Simulation summary

| formula | space group | theory | remark | highest-frequency Γ mode without LO–TO splitting [cm⁻¹] |
|---|---|---|---|---|
| Mo3In | Pm-3n, No. 223 | r²SCAN | without LO-TO splitting | 240 |
| V4Au2CN | P-3m1, No. 164 | PBEsol | without LO-TO splitting | 733 |